Computed values

gaseous ReCl2
functional: PBE0-D3(BJ)
energy of the quartet relative to the sextet: 82.9 kJ/mol

In1 N1, phosphorus incorporated on the nitrogen sublattice, neutral charge state, defect density 1×10²⁰ cm⁻³
functional: r²SCAN + T-matrix and Boltzmann transport
remark: this method missed its lab check
average inverse relaxation time for phonon-defect scattering at 0.5 THz: 0.0094 ns⁻¹
average inverse relaxation time for phonon-defect scattering at 1 THz: 0.24 ns⁻¹
average inverse relaxation time for phonon-defect scattering at 1.5 THz: 2.6 ns⁻¹
average inverse relaxation time for phonon-defect scattering at 2 THz: 30 ns⁻¹
average inverse relaxation time for phonon-defect scattering at 3 THz: 45 ns⁻¹
average inverse relaxation time for phonon-defect scattering at 4 THz: 34 ns⁻¹

adsorbate-free CoSi2(111) cut to expose an intact Si-Co-Si sandwich layer, C atom (in CH3; bonded to 3 H, and to Si of the surface; one of 2 alike) of reacted AlMe3 (split into CH3Al (on Co and Si) and 2 × CH3 (on Si)), adsorbate coverage of 0.91 per nm²
functional: r²SCAN ΔSCF on r²SCAN+rVV10 geometries
remark: its lab check passed, but had no case like this; other products may be lower
E_B(C 1s) (E_F = 0, calibrated to one experimental line): 283.34 eV

reaction Si(CH3)2(N(CH3)2)* → Si(CH3)(N(CH3)2)* + CH3* on Mo(110)
functional: rev-vdW-DF2
remark: this method missed its lab check
reaction barrier measured from the adsorbed reactant: 0.57 eV

bulk InAs (F-43m) in which Cd substitutes for 6.25% of the In (N_Cd = 1.1×10²¹ cm⁻³), regular array of uncharged dopant atoms, r2SCAN+rVV10-optimized cell of the undoped host, spin-orbit effects omitted
functional: LAK on r²SCAN geometries
remark: the same calculation in HSE06 missed its lab check
calculated shift in band-gap energy when the undoped host is given as many holes, balanced by a uniform negative background charge: 0.009 eV
optical band gap widening (undoped host, same hole concentration, jellium background): 0.541 eV
m*_opt (undoped host + jellium, same hole concentration): 0.521 mₑ
unscreened ħω_p (undoped host, same hole concentration in jellium): 1.72 eV

single copper adatom on the (0001) surface of ruthenium with quarter-monolayer carbon coverage
functional: PBEsol
remark: not checked against measurements; the added element's arrangement is assumed
adatom migration barrier for hopping in the most favorable direction: 0.307 eV

perovskite-type BaTiO3, R3m film in (110) orientation, strained 0% along both in-plane directions, a ≤ b in the pseudocubic basis
functional: r²SCAN+rVV10
remark: not checked against measurements
average polar displacement of Ti along a: 0.108 Å
polar displacement parallel to b averaged over titanium sites: 0.108 Å
mean polar off-centring of titanium along the c axis: 0.106 Å

amorphous In-Ga-Zn oxide (In:Ga:Zn = 3:1:2), O atom (neighbours Zn at 1.98 Å (which has 4 O), In at 2.14 Å (6 O), In at 2.23 Å (6 O), In at 2.24 Å (6 O)), defect-free, quenched sample 2, 1 eV broadening, energy scale calibrated to ZnO's measured peak
functional: LAK with a full core hole on r²SCAN geometries
remark: such values missed their lab check; a learned potential made the glass
O K-edge XANES onset energy at σ = 0.25 Mb: 531.71 eV
centre of gravity of the oxygen K-edge X-ray absorption spectrum over 528–548 eV: 538.34 eV
position of the 1st of 4 absorption peaks at the O K edge: 533.3 eV
energy of the 2nd of 4 peaks in the O K-edge XANES: 536.7 eV
O K-edge photoabsorption peak location (no. 3 of 4): 540.2 eV
location of the 4th of 4 maxima in the O K-edge absorption cross-section: 545.3 eV

homogeneous gas-phase protolytic reaction between SiHCl3 and H2O2 producing SiHCl2OOH and HCl
functional: r²SCAN-D4//ωB97X-D3(BJ)
Δ_rH(298 K): -7.0 kJ/mol

Ga1 N1, gadolinium incorporated on the gallium sublattice
functional: DD-RSH-CAM
only stable charge state: 0.00 e

polar orthorhombic (Pca21) ZrO2 with Sb on 12.5% of the cation sites and compensating vacancies on 3.12% of the O sites, stress-free, one Zr28Sb4O62 SQS, monodomain, 1 = long axis, 3 = polarization direction with fluorite as the nonpolar reference
functional: r2SCAN
remark: not checked against measurements
C11: 247 GPa
C22: 271 GPa
C33: 249 GPa
C23: 57 GPa
C13: 81 GPa
C12: 109 GPa

amorphous mixed oxide of indium, gallium and zinc in the atomic proportions 1:4:1, Ga atom (bonded to 4 O at 1.82 to 1.93 Å), defect-free, melt-quenched sample 2
functional: r²SCAN with semicore states
remark: such values missed their lab check; a learned potential made the glass; the sign means little, as η is near 1
⁷¹Ga NMR quadrupolar coupling parameter C_Q: -25.0 MHz

CH2CH(ads) on Al3Ti(110) with Al termination
functional: rev-vdW-DF2
remark: this method missed its lab check
formation energy w.r.t. CH4(g) + H2(g): 2.13 eV

N2O/hydroxylated m-HfO2(-111), OH density 2.3 nm⁻² terminal and 2.3 nm⁻² bridging, adsorbed as the whole molecule, 0.76 per square nanometre
functional: r²SCAN+rVV10
surface preparation energy (distortion to the adsorption geometry): 0.04 eV
E_def(adsorbate): 0.01 eV
E_int between the deformed adsorbate and surface: -0.67 eV
change in nonlocal dispersion energy on adsorption: -0.21 eV
ΔZPE of adsorption: 0.03 eV
ω_max of the adsorbate (harmonic): 2367 1/cm

P at the Σ5 (210)[001] symmetric tilt grain boundary in fcc Cu, substituting on the most open Cu site, one solute atom per 0.86 nm²
functional: r2SCAN
remark: this method missed its lab check
energy change on moving the solute from a substitutional site in bulk Cu to the segregation site: -0.03 eV

quartz (SiO2) [P3221], interstitial platinum, charge +1, spin 1/2, about C2 symmetry, nucleus: Si with 4 O at 1.59 to 1.67 Å, 2.78 Å from the atom with the most spin, mean of 2 alike
functional: HSE06
remark: the isotropic part lacks core polarization
isotropic HFCC of ²⁹Si: 2.87 MHz
anisotropic HF interaction constant b for ²⁹Si (defined by A∥ = a + 2b): -0.44 MHz

CH2CH(CH2)O on Ir(111)
functional: r²SCAN+rVV10//rev-vdW-DF2
remark: the same calculation in rev-vdW-DF2 missed its lab check
E_form (ref. CH4(g), H2O(g), H2(g)): 2.57 eV

reaction Si2H6* → 2 SiH3* on Si-terminated C49-TiSi2(021) (axes a < c < b)
functional: rev-vdW-DF2
remark: this method missed its lab check; the path may rise further; only an estimate, as no saddle converged; further bonds break past the saddle
reaction barrier measured from the adsorbed reactant: 0.16 eV
transition-state energy referenced to the vapor-phase reactant: -0.21 eV

gas-phase dissociation GaF3(NCMe) → GaF2(NCMe) + F, NCMe: acetonitrile
functional: ωB97M-V//ωB97X-D3(BJ)
remark: not checked against measurements
D_0: 5.59 eV

the reaction cyclo[CH(SiCl3)CHCHCHCH]* → cyclo[CH(SiCl2)CHCHCHCH]* + Cl* on Si-terminated PtSi(011) (axes b < a < c)
functional: RPBE//rev-vdW-DF2
remark: not checked against measurements
reaction energy at infinite separation of the adsorbed species: -0.47 eV

a-In-Ga-O (cation ratio In:Ga = 1:2), In atom (neighbours O at 2.14, 2.16, 2.20, 2.35 and 2.54 Å; nearest metal In at 3.05 Å; 2.26 Å from the defect) with the most spin in its sphere at an O vacancy (charge +1; the missing O was bonded to 4 In; nearest metals In at 2.2 Å, In at 2.3 Å, In at 2.3 Å, Ga at 3.3 Å and Ga at 3.6 Å)
functional: HSE06 on r²SCAN geometries
remark: a learned potential made the glass; it may ionize in a larger cell; this form is never the stable one in HSE06
s-projected atomic spin population (PAW sphere): 0.094 electrons
p-electron spin moment of the atom within its PAW sphere: 0.032 electrons
l = 2 spin population in the atom's PAW augmentation sphere: 0.011 electrons

germanium-substituted tetragonal ZrO2 (P42/nmc) with a cation doping level of 12.5% and sequential dopant filling of adjacent cation layers parallel to (100) of the ferroelectric phase, relaxed lattice, Zr28Ge4O64 simulation cell
functional: r²SCAN+rVV10
remark: not checked against measurements; the tetragonal cell is distorted, and is tetragonal only on average
tr(ε_∞)/3: 4.99

surface decomposition of SiF2N(CH3)2* to SiFN(CH3)2* + F* on the Si termination of TaSi2(10-12)
functional: RPBE//rev-vdW-DF2
reaction barrier measured from the adsorbed reactant: 1.15 eV

unsupported (-111) nanosheet comprising 6 cationic layers of m-HfO2 (P21/c), bare, doped with 1 Al for Hf and 1 interstitial H per 44 Å² cell, dopants in the outermost cation layer
functional: r²SCAN on r²SCAN+rVV10 geometries
remark: the same calculation in r2SCAN+rVV10 missed its lab check
dopant site energy relative to the mid-film position (negative = more stable): -1.318 eV per Al